First-principles data

YSc$_2$InN$_4$(100) (#119) (6.9 Å thin film) was studied in PBEsol, where its average nearest-neighbour interatomic distance equals 2.219 Å, its distance between the top and bottom atomic planes of the slab equals 4.711 Å and its min. internuclear distance equals 2.156 Å. RuNiGe$_4$(11$\bar{2}$0) (#166) (6.1 Å thin film) was studied in PBEsol, where its average nearest-neighbour interatomic distance equals 2.437 Å, its distance between the top and bottom atomic planes of the slab equals 4.086 Å and its min. internuclear distance equals 2.391 Å. HfGeO$_4$(100) (#65) (9.8 Å thin film) was studied in PBEsol, where its average nearest-neighbour interatomic distance equals 1.903 Å, its distance between the top and bottom atomic planes of the slab equals 9.107 Å and its min. internuclear distance equals 1.800 Å. In$_3$P$_2$As(11$\bar{2}$0) (#156) (4.2 Å thin film) was studied in r2SCAN, where its average nearest-neighbour interatomic distance equals 2.508 Å, its distance between the top and bottom atomic planes of the slab equals 2.812 Å and its min. internuclear distance equals 2.485 Å. Within PBEsol, a (010)-oriented film of ordered ThSi$_{0.5}$Ge$_{0.5}$ (~12 Å thick, indexed on the ordered crystal's axes, outermost Th replaced by Lu) is found to have an average nearest-neighbour interatomic distance of 2.829 Å, a vertical height h between the lowest and highest atoms of 10.14 Å and a shortest interatomic distance between a substituted site and the remainder of the film of 2.798 Å. Within PBE, rutile VO$_2$(001) (7.1 Å thin film) is found to have an average nearest-neighbour interatomic distance of 1.832 Å, a distance between the top and bottom atomic planes of the slab of 5.659 Å and a min. internuclear distance of 1.765 Å. Within PBE+D3(BJ), a 2D slab of BiSbSTe$_2$ (#160) (thickness 1 layer) is found to have an average nearest-neighbour interatomic distance of 2.963 Å, a vertical height h between the lowest and highest atoms of 6.969 Å and a lattice parameter a of 4.174 Å. V$_3$GeN(110) (#63) (8.6 Å thin film) was studied in r2SCAN, where its average nearest-neighbour interatomic distance equals 2.031 Å, its distance between the top and bottom atomic planes of the slab equals 7.725 Å and its min. internuclear distance equals 1.844 Å.